* clean Si(111)-2×2 with adatoms, band of the wag of SiH2 bonded to Cl and Si (one mode per cell) at the reacting site after the step SiH2Cl2(g) → SiH2Cl* + Cl* (at an adatom and the nearest rest atom (bare Si and bare Si)), 1.5 nm² cell: DFT-PBEsol (remark: the product may have lower forms) harmonic wavenumber 749 cm-1
* α-cristobalite SiO2(101) with 4.9 NH2 per nm², band of the rock of CH3 bonded to N (mixed with the rock of CH3 bonded to C; the higher in wavenumber of 2 such; 2 modes per cell) at the reacting site after the step N-H* + Hf(NEtMe)4 → N-Hf(NEtMe)3* + HNEtMe, 1.6 nm² cell: rev-vdW-DF2 (remark: such values missed their lab check in r2SCAN+rVV10; one of several forms of this termination; the product may have lower forms) harmonic wavenumber (intensity-weighted mean) 1197 cm-1